We ran r2SCAN with HSE06 band edges on Gd incorporated on the Si sublattice in GeSi3 [P-4m2, no. 115] (ordered alloy, Wyckoff position 2g with 2 Si and 2 Ge neighbors at an average distance of 2.38 Å) (remark: this method missed its lab check) and found that its most positive stable charge is 1 e and its lowest stable charge state q is -1 e.